At the hybrid DFT (HSE06) level, In on Zn's site next to N on O's site in wurtzite ZnO in P63mc (charge +1, spin 1/2, about C1 symmetry, nucleus: Zn with 3 O at 1.95 to 1.99 Å and 1 N at 1.99 Å, 1.99 Å from the atom with the most spin) (remark: the isotropic part lacks core polarization) shows a smallest-magnitude principal value of the ⁶⁷Zn hyperfine tensor of -6.67 MHz, a middle ⁶⁷Zn A-tensor principal value (ordered by magnitude) of -15.2 MHz and a ⁶⁷Zn principal hyperfine coupling constant (largest in magnitude) of -20.5 MHz.